crystal; system; method; remark; result
hydroxylated rutile SnO2(110) (OH_t 4.7 nm⁻², OH_br 4.7 nm⁻²); "Ga atom (in C4H10Ga; bonded to 2 C, and to 2 O of the surface) of the adsorbed product of the step O-H* + GaEt3 → O-GaEt2* + C2H6, coverage 0.78 per nm²"; HSE06 ΔSCF on r²SCAN+rVV10 geometries; "not checked against measurements; the product may have lower forms"; core-level Ga 2p3/2 binding-energy shift (relative to Ga bonded to 3 C in gaseous GaEt3) -0.65 eV
β-Ga2O3 (010) surface without adsorbates; "surface Ga atom (bonded to 3 O, and to O of the adsorbate; level with the adsorbate-free surface's top heavy atom) beside the adsorbed product of the step H2O → OH* + H* (H2O dissociates at a bond to H), coverage 0.73 per nm²"; r²SCAN ΔSCF on r²SCAN+rVV10 geometries; "its lab check passed, but had no case like this; the surface is metastable, as it has a lower form; the product may have lower forms"; "core-level Ga 2p3/2 binding-energy shift (relative to the substrate's own line) 0.20 eV; initial-state part of the Ga 2p3/2 shift (relative to the substrate's own line) 0.07 eV; final-state (screening) part of the Ga 2p3/2 shift (relative to the substrate's own line) 0.13 eV"